DFT results

DFT-r2SCAN gives cubic double perovskite Ba2YMoO6 a bulk modulus K of 149 GPa.
r2SCAN+rVV10 gives Sc3HgN (space group Pm-3m) a bulk modulus K of 124 GPa.
r2SCAN+rVV10 gives cubic perovskite BaPaO3 a bulk modulus K of 128 GPa.
DFT-r2SCAN gives YMg2Pt (space group Cmcm) a bulk modulus K of 73 GPa.